DFT results

We ran ωB97X-D3(BJ) on gaseous Ir(CO)4⁻ (singlet, anion of: tetracarbonyliridium) and found that its zero-point energy is 0.870 eV.

When gaseous TaCl4(OSiH3)⁻ (doublet, anion of: tetrachloro(siloxo)tantalum) is calculated with ωB97X-D3(BJ), the zero-point energy is 0.942 eV.

We ran ωB97X-D3(BJ) on gaseous Ga(NH2)⁺ (doublet, cation of: amidogallium) and found that its zero-point energy is 0.594 eV.

We ran ωB97X-D3(BJ) on gaseous SiMe(OH)2⁻ (singlet, anion of: dihydroxo(methyl)silicon) and found that its zero-point energy is 1.738 eV.

When gaseous CFClBr⁻ (singlet, anion of: bromochlorofluoromethyl radical) is calculated with ωB97X-D3(BJ), the zero-point energy is 0.171 eV.

We ran ωB97X-D3(BJ) on gaseous MoCl4(NEt2)⁻ (triplet, anion of: tetrachloro(diethylamido)molybdenum) and found that its zero-point energy is 3.961 eV.

We ran ωB97X-D3(BJ) on gaseous AlMe2(OCH2CF3)⁻ (doublet, anion of: dimethyl(2,2,2-trifluoroethoxo)aluminium) and found that its zero-point energy is 3.201 eV.

We ran ωB97X-D3(BJ) on gaseous Ru(allyl)2(CO)2⁻ (doublet, rearranged, anion of: bis(allyl)dicarbonylruthenium) and found that its zero-point energy is 4.241 eV.

When gaseous WH2F⁻ (quintet, anion of: fluorodihydridotungsten) is calculated with ωB97X-D3(BJ), the zero-point energy is 0.314 eV.

We ran ωB97X-D3(BJ) on gaseous Mo(CO)2⁻ (doublet, anion of: dicarbonylmolybdenum) and found that its zero-point energy is 0.423 eV, its lowest harmonic wavenumber is 99 cm-1 and its highest harmonic wavenumber is 1868 cm-1.

We ran ωB97X-D3(BJ) on gaseous ReI3⁺ (quartet, cation of: rhenium triiodide) and found that its zero-point energy is 0.058 eV.

We ran ωB97X-D3(BJ) on gaseous GeH2(tBu)⁻ (singlet, anion of: (tert-butyl)dihydridogermanium) and found that its zero-point energy is 3.644 eV.

When gaseous PO(OMe)2⁺ (singlet, cation of: dimethoxooxophosphorus) is calculated with ωB97X-D3(BJ), the zero-point energy is 2.499 eV.

We ran ωB97X-D3(BJ) on gaseous MgClI⁺ (doublet, cation of: chloroiodomagnesium) and found that its zero-point energy is 0.053 eV.

We ran ωB97X-D3(BJ) on gaseous CoCl2(OH)⁻ (quartet, anion of: dichloro(hydroxo)cobalt) and found that its zero-point energy is 0.389 eV, its lowest harmonic wavenumber is 79 cm-1 and its highest harmonic wavenumber is 3903 cm-1.

When gaseous SnH2(OH)2⁺ (doublet, cation of: dihydridodihydroxotin) is calculated with ωB97X-D3(BJ), the zero-point energy is 1.102 eV, the lowest harmonic wavenumber is 294 cm-1 and the highest harmonic wavenumber is 3771 cm-1.

When gaseous InCl2(OMe) (name: dichloro(methoxo)indium) is calculated with ωB97X-D3(BJ), the zero-point energy is 1.193 eV, the lowest harmonic wavenumber is 49 cm-1 and the highest harmonic wavenumber is 3107 cm-1.

We ran ωB97X-D3(BJ) on gaseous GaMe2(dmae)⁺ (doublet, cation of: (2-dimethylaminoethoxo)dimethylgallium) and found that its zero-point energy is 5.922 eV.

We ran ωB97X-D3(BJ) on gaseous TiF4(thf)⁻ (doublet, anion of: tetrafluoro(tetrahydrofuran)titanium) and found that its zero-point energy is 3.464 eV.

We ran ωB97X-D3(BJ) on gaseous TiCl(OMe)2⁺ (singlet, cation of: chlorodimethoxotitanium) and found that its zero-point energy is 2.344 eV.

We ran ωB97X-D3(BJ) on gaseous Et2S2⁻ (doublet, anion of: diethyl disulfide) and found that its zero-point energy is 3.630 eV.

We ran ωB97X-D3(BJ) on gaseous InCl2(SMe) (name: dichloro(methanethiolato)indium) and found that its zero-point energy is 1.135 eV, its lowest harmonic wavenumber is 48 cm-1 and its highest harmonic wavenumber is 3188 cm-1.

When gaseous Nb(NMe2)3⁺ (doublet, cation of: tris(dimethylamido)niobium) is calculated with ωB97X-D3(BJ), the zero-point energy is 6.770 eV.

We ran ωB97X-D3(BJ) on gaseous Ir(NO)⁺ (doublet, cation of: nitrosyliridium) and found that its zero-point energy is 0.212 eV.